- MnBi2 in I4/mcm, #140: PBE density 10.70 g/cm³, energy above competing phases 193 meV/atom, cohesive energy 2.80 eV/atom, states at Fermi level 0.47 per eV per atom
- PbPdF6 in R-3, #148: r²SCAN formation energy -1.94 eV/atom
- lithium hydrosulfide in P4/nmm, #129: r²SCAN density 1.29 g/cm³, cohesive energy 3.13 eV/atom; vs expt.: LiHS (P42/mmc): density = 1.38 g/cm³
- Sm2RhAu in Fm-3m, #225: PBE (remark: 4f levels left out) calculated band gap 0.00 eV
- sodium chloride: DD-RSH-CAM calculated excess of the least direct gap over the band gap by DD-RSH-CAM 0.00 eV
- Tl6GeI10 in P-31c, #163: r2SCAN+rVV10 density 6.84 g/cm³, energy above competing phases 7 meV/atom, cohesive energy 2.52 eV/atom
- MnCo3Ge2 in Immm: r²SCAN formation energy -0.17 eV/atom
- B2 FeCo in Pm-3m, #221, transition: Curie: r2SCAN linear response mean-field Curie temperature by linear response 3075 K, Curie-Weiss temperature by linear response 2700 K, magnon bandwidth by linear response 1461 meV